{"compound": "Cu2SiSe4", "space_group": "I-42m", "system": "(101) surface plane, slab thickness = 18.9 Å", "method": "vdW-DF3-opt1", "remark": "doubtful: it includes the strain energy of another functional's geometry", "E_surf [J/m²]": 0.44}